Formula; Symmetry; Case; Theory; Remark; Result
BaF6Ni; R-3m; (11-20)-oriented surface, 7.3-Å-thick slab; HISS+SOC; doubtful: it includes the strain energy of another functional's geometry; surface energy γ 0.2 J m-2
F5K2Ti; Immm; -; GGA-PBEsol; -; average volume per atom 17 A^3/atom
Ba2FN2; C2/c; (0 1 0)-oriented surface, 8.2-Å-thick slab; r²SCAN; -; "average nearest-neighbor distance 2.080 Å; distance between the top and bottom atomic planes of the slab 7.231 Å; shortest nearest-neighbor distance 1.232 Å"
CuScSrTe3; Cmcm; (1 1 0)-oriented surface, 12.1-Å-thick slab; GAM; -; E_vac − E_CBM 3.7 eV